{"formula": "reaction in which H2SO5 oxidises the Ge–Ge bond of the germanium model fragment GeH2(GeH3)-GeH3 in an aqueous medium", "case": "extra explicit H2O: 3, etchant: 1 M and preassociated, oxidation: single-step", "xc": "ωB97M-V/SMD//B3LYP-D4", "remark": "this method missed its lab check; B3LYP-D4 and ωB97M-V disagree, so the saddle may be misplaced; probably too high, as this functional overestimates saddles with a long O-O bond; ωB97M-V's barriers for Ge and SiGe are far above those from measured etch rates", "maximum Gibbs energy rise from the reactants or any minimum to a later transition state at 25 °C [kJ mol⁻¹]": 146.9, "log10 of the Eyring rate constant per bond (s⁻¹) at 25 °C and 1 M preassociated etchant": -12.9}
{"formula": "gas-phase reaction Ru(dmap)3 → Ru(dmap)2 + dmap", "case": "dmap: 1-dimethylamino-2-propoxo", "xc": "a collision-limit estimate on r²SCAN-D4//PBE0-D3(BJ)", "remark": "not checked against measurements; a ground state's spin is unsure", "upper bound on log10(k∞/s⁻¹) at 200 °C": -4.9, "upper bound on log10(k∞/s⁻¹) at 300 °C": -0.2, "upper bound on log10(k∞/s⁻¹) at 400 °C": 3.2}